DFT results

Co2Fe4TeSe5 in Pmm2 by r²SCAN -> maximum local magnetic moment 3.16 μ_B, volume magnetization μ0M 0.00 T, energy change from FM to the most stable non-FM ordering -221 meV per magnetic atom
Ga2AlO4 in C2/m, temperature: 300 by Boltzmann equation in r2SCAN -> orientation-averaged phonon thermal conductivity at 300 K from r²SCAN Boltzmann transport calculations 20.13 W/(m·K), lattice thermal conductivity along the least conductive direction at 300 K (r2SCAN) 9.49 W/(m·K), κph anisotropy (most conductive over least conductive direction) at T = 300 K in r2SCAN 3.4, average frequency-normalised phonon broadening at 300 K at the r2SCAN level 1.1 %, r2SCAN BTE coherent share of κ_lat at 300 K 1.00 %
lithium cyanamide in R-3 by r2SCAN, of the electrons alone, at long wavelengths -> refractive index anisotropy (Δn) 0.082, RI 1.502
Pd5TlTe2 in I4/mmm by r2SCAN+rVV10 -> ΔEf -0.3 eV/atom
La3S4 in Cmmm, spin-orbit: if heavy by r²SCAN -> r2SCAN square-wire resistivity ρ (w = 8 nm, T = 300 K, any SOC correction included) 62.0 micro-ohm cm
full-Heusler MnCo2As by r²SCAN -> modulus of rigidity 80 GPa, Young modulus 212 GPa
Nb3As2Te2 in R-3m by r²SCAN -> relative spread of the superconducting gap Δk across the Fermi surface in r2SCAN 66 %, ξ_clean (r²SCAN) 52 nm, defect-free London length λL with the r2SCAN functional 105 nm, λ⟨ω²⟩ (r2SCAN) 190 meV², r2SCAN logarithmically averaged phonon energy ħω_log 11.3 meV
LaB3O6 in Pca21 by r²SCAN -> ρ 4.96 g/cm^3, formation energy ΔEcp relative to the most competing phases 2 meV atom⁻¹, atomization energy per atom 6.94 eV/atom [experiment: LaB3O6 (C2/c): density = 4.219 g/cm³ (single crystal, calculated from X-ray cell)]
PrIr2Si2 in P4/nmm by r²SCAN (remark: 4f moments left out) -> total magnetic moment per atom 0.0 μ_B/atom
MnFeN2 in P-4m2, (201)-oriented surface by r²SCAN -> surface energy 1.5 J m⁻²
Mg3BeSe4 in I-42m, temperature: 300 by Boltzmann equation in PET-MAD, on a structure that the potential relaxed and DFT didn't -> Tr(κL)/3 at 300 K (BTE, ML interatomic potential) 20.33 W/(m·K), MLIP-BTE lattice thermal conductivity κL in the best-conducting direction at 300 K 21.05 W/(m·K), lattice thermal conductivity along the least conductive direction at 300 K (BTE, machine-learned potential) 18.90 W/(m·K), κL,max/κL,min at 300 K (MLIP, BTE) 1.11, average lattice thermal conductivity without isotope scattering at 300 K from the Boltzmann transport equation with a machine-learned interatomic potential 22.25 W/(m·K), mode-averaged relative phonon linewidth ⟨Γ/ω⟩ (MLFF + BTE, 300 K) 0.65 %
ReRuB4 in P-6m2 by r²SCAN -> ρ 10.19 g/cm^3, formation energy ΔEcp relative to the most competing phases -6 meV atom⁻¹, density of states at the Fermi energy 0.17 per eV per atom
BaMgBiH in P4/nmm by HSE06 -> calculated Eg (direct) 1.57 eV
Cu3Zn2Ga in P3m1 by r²SCAN -> smallest principal plasma frequency 3.87 eV, maximum plasma frequency over all directions 4.35 eV, resistivity × mean free path (ρλ) 28.0 10⁻¹⁶ Ω m², resistivity × electron MFP, best axis 23.7 10⁻¹⁶ Ω m², ρλ along the worst axis 30.8 10⁻¹⁶ Ω m², root mean square Fermi velocity 8.80 10⁵ m/s
manganese(II) hexacyanoruthenate(II) in P-31m by Boltzmann equation in r2SCAN -> r2SCAN BTE coherent share of κ_lat at 300 K 13.00 %, mean relative phonon linewidth at 300 K (BTE, r2SCAN) 5.20 %
T′-lanthanum cuprate, start: r²SCAN+U by G0W0@r2SCAN+U -> r²SCAN+U-based G₀W₀ fundamental band gap 2.50 eV, smallest same-spin direct gap from G0W0 on top of r²SCAN+U 2.88 eV, CBM exchange splitting (G0W0, r²SCAN+U starting point) 0.00 eV, energy separation between the spin-up and spin-down VBMs in one-shot GW starting from r2SCAN+U 0.00 eV
InSb2Se in C2/m by r²SCAN -> nuclear quadrupole coupling constant (NQCC) of ¹²¹Sb 3.61 mm/s
CuCdZnAlTe4 in I-4 by r²SCAN -> ε∞ (r2SCAN) 8.17
RbLuYSbO6 in C2 by r2SCAN0 -> static k value 11
AgHg3 in P-6m2 by LDA -> modulus of rigidity 12 GPa, Young modulus 35 GPa
LaScPd2BiSb in P-4m2, temperature: 300, bands: hse06 by derived from Boltzmann transport at a constant relaxation time (r2SCAN's bands fitted to HSE06's, with spin-orbit coupling), and from Boltzmann transport with scattering in proportion to the density of states (r2SCAN's bands fitted to HSE06's, with spin-orbit coupling) -> undoped Seebeck coefficient at 300 K on which both scattering models agree 27 μV/K
BaLa2MnTeS4 in I4/mcm by r²SCAN -> ΔEf -2.0 eV/atom
lutetium tantalate in P2/c by HSE06 -> ΔEf -3.4 eV/atom
Mg2AlB6 in P6/mmm by r²SCAN -> ρ 2.84 g/cm^3, formation energy ΔEcp relative to the most competing phases -1 meV atom⁻¹, atomization energy per atom 5.09 eV/atom, density of states at the Fermi energy 0.15 per eV per atom